1. InHCl2 (R-3m): LDA lowest optical phonon at the zone centre (negative if imaginary) 54.39 cm⁻¹, mean electronic relative permittivity 3.276, long-wavelength refractive index (mean over directions) 1.810, birefringence (extraordinary less ordinary index) 0.070
2. CoPt2Al4 (R-3m): HSE06 lowest optical phonon at the zone centre (negative if imaginary) 89.05 cm⁻¹
3. Be3CdZn3S7 (R3m): PET-OMAD-S (machine-learned potential) lowest optical phonon at the zone centre (negative if imaginary) 33.92 cm⁻¹, mean lattice thermal conductivity at 300 K 12.09 W/(m K), lattice thermal conductivity across the c axis at 300 K 14.01 W/(m K), lattice thermal conductivity along the c axis at 300 K 8.258 W/(m K), mean lattice thermal conductivity at 300 K with a single isotope of each element 12.71 W/(m K)
4. Pd2AuIn4 (C2/m), sheared by +4.5% between the [010] and [001] axes: MACE-MPA-0 (machine-learned potential) lowest optical phonon at the zone centre (negative if imaginary) 49.10 cm⁻¹